DFT results

compound  system  method  shortest adsorbate–surface N–La distance [Å]  shortest adsorbate–surface Hf–O distance [Å]  largest Δd(Hf-N) on adsorption [Å]  largest Δd(Hf-C) on adsorption [Å]  largest Δd(C-N) on adsorption [Å]
HfCp(NMe2)3 adsorbed on bare hexagonal La2O3(0001)  0.83 intact molecules per nm²  r2SCAN+rVV10  2.72  2.06  0.141  0.119  0.016